Calculated properties

* BaMg2 intermetallic (space group P63/mmc, no. 194), neutral missing Mg atom (VMg) (12-fold site), 36-atom simulation cell: DFT (r2SCAN) average outward breathing displacement of the defect's nearest neighbours 0.023 angstrom, max. displacement of host atoms 0.141 angstrom
* Ca2AuO2Br(11-20) slab (space group R-3m, no. 166), 3.8 Å thick: DFT (PBEsol) specific surface energy 0.65 J/m2